Simulation summary

Calculations on a (100) slab of ordered Ta0.5Nb1.5VC3 (#12) (9.2 Å film) with vdW-DF-C09 yield a density of states within about 0.2 eV of the Fermi level of 0.455 states/eV per atom.
With GGA-PBE, we obtain for a (010) slab of PdLi2O2 (#71) (5.7 Å film) a surface energy of 0.75 J/m2.
Calculations on the Se_Te^{0} defect (site 2 of 3) in a sheet of ordered Sb2Se0.5Te2.5 (20-atom cell) with GGA-PBE (remark: doubtful) yield an electron affinity of 4.57 eV.
With GGA-PBEsol, we obtain for Ti2Mo5 (Fmmm) an energy of formation of -0.07 eV/atom.
With HSE06@PBE, we obtain for Sn3GeHf2N8 (Pm) a calculated band gap of 1.82 eV.
Calculations on the N_C defect (next to 3 Ti and 3 V) in Al2VTi3C2 (#156) (25% N) with r²SCAN yield a density of states within about 0.4 eV of the Fermi level of 0.442 states/eV per atom.
Calculations on PtAu2Cu9 (P-3m1) with GGA-PBEsol yield an energy of formation of -0.09 eV/atom.
Calculations on Hg substituting for Al in InGaAl2N4 (P-42m) (1 in 8) with GGA-PBEsol yield a substitution energy of 6.22 eV.
With GGA-PBEsol, we obtain for the (100) surface of SrAg2As2 (P4/nmm) (6.6 Å film) a surface energy of 0.78 J/m2.
Calculations on the V_O^{0} defect (next to 1 Al and 2 Ta) in TaAlO4 (#13) (24-atom cell) with HSE06@PBE yield a calculated widest gap near the Fermi level of 3.192 eV and a calculated gap between filled and empty levels of 1.960 eV.
With GGA-PBEsol, we obtain for the Ge_Al defect (next to 6 Al, 2 Cu, 2 Mo and 2 Ta) in Al5CuMoTa (#123) (1 in 20) a lattice constant a of 3.781 Å, a lattice constant c of 8.324 Å, a mean distance from the doped site to its 12 nearest neighbours of 2.788 Å and a change in volume per atom of -0.288 %.
With PBE+D4, we obtain for a (010) slab of Al2InPAs2 (#8) (4.1 Å film) a calculated smallest direct gap of 2.007 eV.